Simulation summary

SiC (P6$_{3}$mc), F replacing C at an edge-type threading dislocation with an a-type Burgers vector, 4H, Burgers vector b = 1/3⟨11-20⟩, dislocation line ∥ [0001], (1$\bar{1}$00) glide plane, most stable core found, one defect every 10.1 Å along the dislocation | r2SCAN | nearest-neighbour distance of F in the bulk, charge state +1: 1.78 angstrom | net charge on the fluorine atom from Löwdin population analysis, for the bulk defect with total charge +1: -0.41 e